MACE-MPA-0 (machine-learned potential) run on Co7 Rh1 (space group Imm2) (remark: without LO-TO splitting) finished: highest-frequency Γ mode without LO–TO splitting = 270 cm-1